Simulation summary

According to r²SCAN ΔSCF, an O atom (neighbours Ga at 1.89 Å (which has 3 O), Ga at 1.89 Å (5 O), Zn at 1.96 Å (4 O); 3.18 Å from the defect) at an O vacancy (charge 0; the missing O was bonded to 2 Ga and 1 Zn; nearest metals Zn at 1.5 Å, Ga at 1.9 Å, Ga at 2.4 Å, Ga at 2.9 Å and Zn at 3.2 Å) in non-crystalline Ga-Zn oxide of metal composition Ga:Zn = 1:2 (remark: not checked against measurements; a learned potential made the glass; includes a lasting rearrangement of the glass) has a core-level O 1s binding-energy shift (relative to its element's mean in the defect-free film) of -0.66 eV. At the PBEsol ΔSCF on HSE06 geometries level, an O atom (bonded to 1 Al at 1.81 Å, 1 Ga at 1.97 Å and 1 In at 2.15 Å; 5.0 Å from the defect's centre; 0.2 Å into the amorphous Al2O3 from the interface) at an O vacancy (charge +2; at the interface) in a stack of Al2O3/In0.5Ga0.5As(001) with the substrate ending in a cation plane (remark: atoms' shifts narrowly missed their lab check; one small model of the interface; the alloy is an ordered stand-in; not converged with the cell's size) shows a core-level O 1s binding-energy shift (relative to the same atom without the defect) of 1.21 eV and an initial-state part of the O 1s shift (relative to the same atom without the defect) of 1.38 eV. According to HSE06 ΔSCF on r²SCAN geometries, an O atom (of a hydroxyl; neighbours Zn at 1.92 Å (which has 4 O), Zn at 1.95 Å (4 O); H at 0.991 Å; 0.99 Å from the defect) at interstitial H (charge +1; as a hydroxyl; nearest metals Zn at 2.5 Å, Zn at 2.5 Å, Zn at 2.6 Å, Zn at 2.8 Å and Zn at 2.9 Å) in non-crystalline Ga-Zn oxide of metal composition Ga:Zn = 1:5 (remark: a learned potential made the glass; includes a lasting rearrangement of the glass; without the cell's charged background, about 0.2 eV higher per unit of positive charge) has a core-level O 1s binding-energy shift (relative to its element's mean in the defect-free film) of 1.07 eV. At the PBEsol ΔSCF on HSE06 geometries level, an O atom (bonded to 2 Si at 1.60 to 1.62 Å with an angle of 131°; 2.3 Å from the defect's centre; 3.8 Å into the amorphous SiO2 from the interface) at an O vacancy with added 2 F (charge 0; 5.3 Å into the amorphous SiO2 from the interface) in a stack of a-SiO2/a-InGaZnO4 stack (model 2) (remark: atoms' shifts narrowly missed their lab check; one small model of the interface) shows a core-level O 1s binding-energy shift (relative to the same atom without the defect) of 0.29 eV, an initial-state part of the O 1s shift (relative to the same atom without the defect) of 0.35 eV and a final-state (screening) part of the O 1s shift (relative to the same atom without the defect) of -0.06 eV.